DFT results

Calculations on Mg2ZnSe2S (Cmc21) with DFT-r2SCAN yield a maximum directional lattice thermal conductivity at 300 K from the Boltzmann transport equation with r2SCAN of 11.17 W/(m·K).
With DFT-r2SCAN, we obtain for AlBO3 (Cmcm) (temperature: 300) a maximum directional lattice thermal conductivity at 300 K from the Boltzmann transport equation with r2SCAN of 50.08 W/(m·K), a κL (avg., isotopically pure, 300 K, r2SCAN-BTE) of 35.96 W/(m·K), a r2SCAN BTE 4ph share of heat-carrying phonon scattering at T = 300 K of 5.1 %, a MFP below which phonons contribute 50% of κ_lat at 300 K (r²SCAN, BTE) of 39.5 nm, a lattice thermal conductivity along the a axis at 300 K from the Boltzmann transport equation with r2SCAN of 50.08 W/(m·K) and a lattice thermal conductivity along the b axis at 300 K (BTE, r2SCAN) of 30.05 W/(m·K).
With r2SCAN+rVV10, we obtain for BSF (P6₃mc) (temperature: 300, grain: 20) a maximum directional lattice thermal conductivity at 300 K from the Boltzmann transport equation with r2SCAN of 25.03 W/(m·K), a κL (avg., isotopically pure, 300 K, r2SCAN-BTE) of 17.49 W/(m·K), a r2SCAN BTE 4ph share of heat-carrying phonon scattering at T = 300 K of 22.6 %, a MFP below which phonons contribute 50% of κ_lat at 300 K (r²SCAN, BTE) of 30.0 nm, a lattice thermal conductivity along the a axis at 300 K from the Boltzmann transport equation with r2SCAN of 25.03 W/(m·K) and a lattice thermal conductivity along the b axis at 300 K (BTE, r2SCAN) of 25.03 W/(m·K).
Calculations on W₅MoTe₁₂ (P6̄2m) (temperature: 300) with r2SCAN+rVV10 yield a maximum directional lattice thermal conductivity at 300 K from the Boltzmann transport equation with r2SCAN of 23.80 W/(m·K), a κL (avg., isotopically pure, 300 K, r2SCAN-BTE) of 17.04 W/(m·K), a r2SCAN BTE 4ph share of heat-carrying phonon scattering at T = 300 K of 3.2 %, a MFP below which phonons contribute 50% of κ_lat at 300 K (r²SCAN, BTE) of 136.3 nm, a lattice thermal conductivity along the a axis at 300 K from the Boltzmann transport equation with r2SCAN of 23.80 W/(m·K) and a lattice thermal conductivity along the b axis at 300 K (BTE, r2SCAN) of 23.80 W/(m·K).
Calculations on Ca2PbO4 (Pbam) (temperature: 300) with r2SCAN+rVV10 yield a maximum directional lattice thermal conductivity at 300 K from the Boltzmann transport equation with r2SCAN of 12.74 W/(m·K), a κL (avg., isotopically pure, 300 K, r2SCAN-BTE) of 8.79 W/(m·K), a r2SCAN BTE 4ph share of heat-carrying phonon scattering at T = 300 K of 6.2 %, a MFP below which phonons contribute 50% of κ_lat at 300 K (r²SCAN, BTE) of 34.3 nm, a lattice thermal conductivity along the a axis at 300 K from the Boltzmann transport equation with r2SCAN of 6.70 W/(m·K) and a lattice thermal conductivity along the b axis at 300 K (BTE, r2SCAN) of 6.73 W/(m·K).
Calculations on Rb₂CdSnTe₄ (I4̄2m) (temperature: 300) with r2SCAN+rVV10 yield a maximum directional lattice thermal conductivity at 300 K from the Boltzmann transport equation with r2SCAN of 1.44 W/(m·K), a κL (avg., isotopically pure, 300 K, r2SCAN-BTE) of 1.00 W/(m·K), a r2SCAN BTE 4ph share of heat-carrying phonon scattering at T = 300 K of 10.1 %, a MFP below which phonons contribute 50% of κ_lat at 300 K (r²SCAN, BTE) of 18.3 nm, a lattice thermal conductivity along the a axis at 300 K from the Boltzmann transport equation with r2SCAN of 0.76 W/(m·K) and a lattice thermal conductivity along the b axis at 300 K (BTE, r2SCAN) of 0.76 W/(m·K).
Calculations on Te₈S (C2) (temperature: 300) with r2SCAN+rVV10 yield a maximum directional lattice thermal conductivity at 300 K from the Boltzmann transport equation with r2SCAN of 1.53 W/(m·K), a κL (avg., isotopically pure, 300 K, r2SCAN-BTE) of 1.03 W/(m·K), a r2SCAN BTE 4ph share of heat-carrying phonon scattering at T = 300 K of 10.2 %, a MFP below which phonons contribute 50% of κ_lat at 300 K (r²SCAN, BTE) of 17.8 nm, a lattice thermal conductivity along the a axis at 300 K from the Boltzmann transport equation with r2SCAN of 0.91 W/(m·K) and a lattice thermal conductivity along the b axis at 300 K (BTE, r2SCAN) of 0.84 W/(m·K).
Calculations on MgTe (Fm3̄m) (temperature: 300) with r2SCAN+rVV10 yield a maximum directional lattice thermal conductivity at 300 K from the Boltzmann transport equation with r2SCAN of 5.14 W/(m·K), a κL (avg., isotopically pure, 300 K, r2SCAN-BTE) of 5.23 W/(m·K), a r2SCAN BTE 4ph share of heat-carrying phonon scattering at T = 300 K of 22.3 %, a MFP below which phonons contribute 50% of κ_lat at 300 K (r²SCAN, BTE) of 47.0 nm, a lattice thermal conductivity along the a axis at 300 K from the Boltzmann transport equation with r2SCAN of 5.14 W/(m·K) and a lattice thermal conductivity along the b axis at 300 K (BTE, r2SCAN) of 5.14 W/(m·K).